First-principles data

tetragonal VAu4 (space group I4/m) by r2SCAN meta-GGA -> quadrupole coupling size (Au) 57.1 MHz, highest NQR line (Au) 28.6 MHz
monoclinic CsV4S8 (space group C2) by r2SCAN meta-GGA -> hole mass (along b) 0.41 m_e, hole mass (at 4° from a) 2.8 m_e, hole mass (at 4° from the normal to the ab plane) 6.9 m_e
amorphous Ti0.9Y0.1O1.95 on Si by r2SCAN meta-GGA (remark: a learned potential made the glass; this method failed its lab check) -> insulator density 3.487 g/cm³, insulator's optical permittivity 4.427
cubic Hf2Ir6B (space group Fm-3m), 193Ir Mössbauer parameters by r2SCAN meta-GGA -> quadrupole splitting (Ir) -0.59 mm/s, field gradient Vzz (Ir) -3.81 ×10²¹ V/m², field gradient's asymmetry (Ir) 0.00
YCl (space group R-3m) by HSE06 hybrid DFT -> calculated band gap 0.8 eV
MgPt5As (space group P4/mmm) by r2SCAN meta-GGA -> lowest plasmon 19.95 eV, width of hyperbolic range 0.00 eV
tetragonal V4MnGa (space group P4/mmm) by r²SCAN with spin–orbit coupling -> orbital moments (spins along c, Mn) 0.008 μB, orbital moments (spins along a, Mn) 0.008 μB
MgPd3Au (space group C2/c), 197Au Mössbauer spectrum by r2SCAN meta-GGA -> quadrupole splitting (Au) -1.00 mm/s, field gradient Vzz (Au) -8.99 ×10²¹ V/m², field gradient's asymmetry (Au) 0.56
rhombohedral Ca3Ni6PtB2 (space group R-3m) by r2SCAN meta-GGA -> field gradient Vzz (Pt) -34.8 ×10²¹ V/m², field gradient's asymmetry (Pt) 0.00
orthorhombic Sr3Pt2Sn2 (space group Pbcm) by r2SCAN meta-GGA -> field gradient Vzz (Pt) 38.2 ×10²¹ V/m², field gradient's asymmetry (Pt) 0.34
tetragonal La2IrZn3Ge4 (space group P-4m2), 193Ir Mössbauer parameters by r2SCAN meta-GGA -> quadrupole splitting (Ir) -0.71 mm/s, field gradient Vzz (Ir) -4.62 ×10²¹ V/m², field gradient's asymmetry (Ir) 0.00
orthorhombic Ta3MnB7 (space group Cmcm) by r2SCAN meta-GGA -> lowest plasmon 23.19 eV
triclinic Al17O21N3 (space group P1), C dopant on an O site, site 1a at 0.15 0.9 0.17 by r²SCAN with HSE06 band edges (remark: further charges may be stable) -> transition level above valence band (+2/+1) 0.98 eV, transition level below conduction band (+2/+1) 4.89 eV, transition level above valence band (+1/0) 1.91 eV, transition level below conduction band (+1/0) 3.96 eV, transition level above valence band (0/-1) 2.05 eV, transition level below conduction band (0/-1) 3.82 eV
rhombohedral V6Zn (space group R-3) by r²SCAN with spin–orbit coupling -> magnetic anisotropy constant -0.076 MJ/m³, magnetic anisotropy energy -0.0074 meV per magnetic atom
rock-salt NpN by r2SCAN meta-GGA -> states at the Fermi level per eV per atom of its element (Np 6d) 0.26, states at the Fermi level per eV per atom of its element (Np 5f) 0.90, states at the Fermi level per eV per atom of its element (N 2p) 0.043
tetragonal EuIr2Ge2 (space group I4/mmm), 193Ir Mössbauer parameters by r2SCAN meta-GGA -> quadrupole splitting (Ir) 0.14 mm/s, field gradient Vzz (Ir) 0.91 ×10²¹ V/m², field gradient's asymmetry (Ir) 0.00
orthorhombic La2ZrCu (space group Cmmm) by r2SCAN meta-GGA -> quadrupole coupling size (Cu) 18.7 MHz, highest NQR line (Cu) 9.63 MHz
monoclinic Ag2AuZn6 (space group C2/m) by r2SCAN meta-GGA -> field gradient Vzz (Au) 14.7 ×10²¹ V/m², field gradient's asymmetry (Au) 0.34, quadrupole coupling size (Au) 194 MHz, highest NQR line (Au) 99.0 MHz
orthorhombic Sr3Ir2Ga3 (space group Cmcm) by r2SCAN meta-GGA -> field gradient Vzz (Ir) -9.78 ×10²¹ V/m², field gradient's asymmetry (Ir) 0.38, quadrupole coupling size (Ir) 193 MHz, highest NQR line (Ir) 98.7 MHz
triclinic Ba3P4O13 (space group P-1), at 300 K by r2SCAN meta-GGA -> median free path (heat carriers) 3.8 nm, median lifetime (heat carriers) 2.3 ps
MnInAlF6 (space group P312) by r²SCAN with spin–orbit coupling -> magnetic anisotropy constant -0.013 MJ/m³, magnetic anisotropy energy -0.012 meV per magnetic atom
trigonal Ti3NbIn2 (space group P-3m1) by r2SCAN meta-GGA (remark: metallic, and in good metals electrons carry most of the heat) -> bulk over shear modulus 2.35, longitudinal sound speed 5.16 km/s, transverse sound speed 2.69 km/s, mean sound speed 3.01 km/s, Debye temperature 340 K, minimum lattice thermal conductivity 0.84 W/(m K)
Bi2TeS2 (space group R3m), holes by r²SCAN with spin–orbit coupling (remark: The undoped crystal's own electrons and holes change the coefficient by 10 μV/K or more up to 10¹⁸ per cm³ at 300 K, up to 10¹⁹ at 600 K and up to 10²⁰ at 900 K, and the second set's often at heavier doping and lower temperature too. Those values, of which some even have their sign reversed, hang on the gap, and on giving electrons and holes the same relaxation time. r2SCAN usually makes a gap too narrow. HSE06 gives these bands a gap of 0.31 eV) -> Seebeck coefficient at 600 K (doping 1e+18 per cm³) -34 μV/K
monoclinic Ba6RhN (space group C2/m) by r²SCAN+rVV10 -> states at Fermi level 0.54 per eV per atom, unenhanced Sommerfeld coefficient 10.24 mJ/(mol K²)